DFT results

Formula, Symmetry, Case, measured, Functional, Remark, Result
NbTl2CsSe4, "I-42m, tetragonal", -, -, r2SCANh, -, computed minimum direct energy gap 3.047 eV
CuPt12Mn3, "P4/mmm, tetragonal", -, -, HSE06 hybrid DFT, -, formation energy from the elements -0.49 eV/atom
MgSb4O8, "P-1, triclinic", -, -, GGA-PBEsol, -, average electron effective mass 0.74 m_0
Hg4SSeTe2, "P1, triclinic", -, -, SOGGA11, doubtful: it includes the strain energy of another functional's geometry, formation energy from the elements -0.20 eV/atom
Ag8Si, I4/mmm, -, -, MACE-MPA-0 (machine-learned potential), -, GH 21.55 GPa; Young's modulus E in the Hill approximation 59.45 GPa; c11 119.0 GPa; c12 50.07 GPa; c13 75.81 GPa; c33 96.89 GPa
Ti6Co5, "Immm, orthorhombic", -, -, r2SCAN+rVV10, -, formation energy from the elements -0.22 eV/atom
Zn2NiMn, "I4/mmm, tetragonal", P = 3 GPa, -, DFT-LDA, -, electronic DOS in a window of about ±0.2 eV centered on the Fermi energy 0.565 states/eV per atom; ⟨vF⟩ 3.757 10⁵ m/s; spin polarisation near the Fermi level -50.48 %; maximum atom-resolved spin moment 3.109 μ_B
Ni2MgTe3, "P6322, hexagonal", (0001) in-plane biaxial strain of +0.8%, -, HSE06 hybrid DFT, -, average volume per atom 20.7 Å³ per atom
Ru3Ta, "Pm-3m, cubic", -, -, r2SCAN+SOC, -, electronic DOS in a window of about ±0.2 eV centered on the Fermi energy 1.055 states/eV per atom; ⟨vF⟩ 4.988 10⁵ m/s
Pt7Al, Fm-3m, -, -, HSE06 hybrid DFT, -, average volume per atom 14.9 Å³ per atom
PdCuAsO, P4/nmm, +1.5% biaxial strain in the (001) plane, -, GGA-PBEsol, -, "electronic DOS in a window of about ±0.2 eV centered on the Fermi energy 0.529 states/eV per atom; strain energy Es 4.095 meV per atom; average in-plane normal stress (+ tensile, − compressive) 3.026 GPa"
FeRb2F5, "P4/mmm, tetragonal", -, -, HSE06 hybrid DFT, -, computed energy gap 4.79 eV
Co2Cu3Ti5, "P3m1, trigonal", -, -, GGA-PBEsol, -, electronic DOS in a window of about ±0.2 eV centered on the Fermi energy 1.120 states/eV per atom; spin polarisation near the Fermi level -9.55 %; maximum atom-resolved spin moment 0.574 μ_B
Al8P7As, "Fmm2, orthorhombic", -, -, GGA-PBEsol, -, polycrystalline P-wave velocity 7.556 km/s; S-wave velocity of the polycrystalline material 4.208 km/s; Debye temperature derived from elastic moduli 507.6 K
Hg5Mg3S8, "R3m, rhombohedral", -, -, GGA-PBEsol, -, computed minimum direct energy gap 0.281 eV
Pd4S, P-421c, -, formation enthalpy = -69.036 kJ/mol (298 K), rev-vdW-DF2, doubtful: it includes the strain energy of another functional's geometry, formation energy from the elements -0.15 eV/atom
C10H4Cl2N4S4, P21/c, -, -, DFT-LDA, doubtful: it includes the strain energy of another functional's geometry, formation energy from the elements 0.07 eV/atom
BiLa4As2Te, "P-1, triclinic", -, -, r2SCAN meta-GGA, -, computed energy gap 0.00 eV
Hf3Te4, C2/m, at 4.5 GPa, -, revTPSS, -, electronic DOS in a window of about ±0.2 eV centered on the Fermi energy 0.461 states/eV per atom
Rh5V4Nb, "P4/mmm, tetragonal", -, -, r2SCAN meta-GGA, -, formation energy from the elements -0.41 eV/atom
ZnNiZrSi2, "I-4m2, tetragonal", -, -, TM, -, electronic DOS in a window of about ±0.2 eV centered on the Fermi energy 0.266 states/eV per atom
Rb2SiH6, "Fm-3m, cubic", -, -, GGA-PBEsol, -, formation energy from the elements -0.22 eV/atom
CeCs2I6, "P-3m1, trigonal", -, -, r2SCAN meta-GGA, doubtful, harmonic average of the effective mass of holes over crystal directions 1.042 m_0
Pt4Cr, "P-1, triclinic", (100) in-plane biaxial strain of -2.4%, -, GGA-PBEsol, -, lattice parameter a 3.767 Å; unit-cell parameter b 4.742 Å; cell length c 4.710 Å; density 19.55 g cm⁻³; mean nearest-neighbor separation 2.647 Å; minimum first-shell coordination distance d_min of Pt 2.646 Å